Compound  Space group  Theory  Maximum ρλ over the transport axes [×10⁻¹⁶ Ω m²]  Current spin polarisation P [%]
yttrium scandium chromium boride YScCr$_{2}$B$_{8}$  #26  r2SCAN meta-GGA  284  5